{"formula": "KAuI3", "sg": "P21/c", "case": "neutral I vacancy, I-rich", "xc": "r2SCAN+rVV10", "formation energy E_f [eV]": 1.0}
{"formula": "Pr4RuHg", "sg": "F-43m", "xc": "r2SCAN+rVV10", "remark": "4f levels left out", "theoretical band gap [eV]": 0.0}
{"formula": "orthorhombic LaNi4Pt", "sg": "Cmmm", "xc": "DFT (r2SCAN)", "minimum anti-site pair energy [eV]": 0.39}
{"formula": "monoclinic InGa3N4", "sg": "Cm", "xc": "a fit to the RPA's screening (on r2SCAN's bands)", "inverse screening radius [Å⁻¹]": 1.39}